Task: estimate the DFT-PBE result for As5SbSe4Te5 (Cm, no. 8) (remark: doubtful: it includes the strain energy of another functional's geometry).
Answer: formation enthalpy -0.02 eV/atom

Task: estimate the DFT-PBEsol result for La2ScYO6 (P4/mmm).
Answer: formation enthalpy -3.25 eV/atom

Task: estimate the DFT-PBE result for Hf2TiTaSi4 (Pmm2).
Answer: formation enthalpy -0.40 eV/atom

Q: What does DFT-PBEsol give for TaTi2C2N (P-3m1, no. 164)?
A: The formation enthalpy is -1.21 eV/atom.

Q: What does DFT-PBEsol give for CSi5 (P3m1)?
A: The formation enthalpy is 0.27 eV/atom.

Q: What does LAK give for RuNbO4 (Cmmm, no. 65) (remark: doubtful: it includes the strain energy of another functional's geometry)?
A: The formation enthalpy is -2.07 eV/atom.

Task: estimate the r2SCAN+rVV10 result for ScBiTi2O6 (R3, no. 146).
Answer: formation enthalpy -2.84 eV/atom

Q: What does DFT-PBEsol give for Sn2GeSi5 (Cm)?
A: The formation enthalpy is 0.11 eV/atom.

Q: What does MACE-MPA-0 (machine-learned potential) give for HgTiNSb (P3m1, no. 156) (remark: doubtful: it relaxed to a cell whose proportions differ from the given one's by over 8%)?
A: The formation enthalpy is 0.20 eV/atom.

Task: estimate the DFT-PBE result for MoRu2Al (Fm-3m).
Answer: formation enthalpy -0.29 eV/atom

Q: What does PET-MAD-S 1.6+D3(BJ) (machine-learned potential) give for Zn2Cl3Br (P3m1, no. 156)?
A: The formation enthalpy is -1.33 eV/atom.

Task: estimate the DFT-PBEsol result for MgAl2HfO6 (R32).
Answer: formation enthalpy -3.10 eV/atom

Q: What does DFT-PBEsol give for Ir2N (Fm-3m)?
A: The formation enthalpy is 1.40 eV/atom.

Task: estimate the DFT-r2SCAN result for CrPS3 (C2/m, no. 12) (remark: doubtful: it includes the strain energy of another functional's geometry).
Answer: formation enthalpy -0.53 eV/atom

Task: estimate the PBE+D3 result for In2SeS (Pmn21) (remark: doubtful: it includes the strain energy of another functional's geometry).
Answer: formation enthalpy -0.61 eV/atom

Task: estimate the DFT-PBEsol result for NbNiAl2 (I-4m2, no. 119).
Answer: formation enthalpy -0.27 eV/atom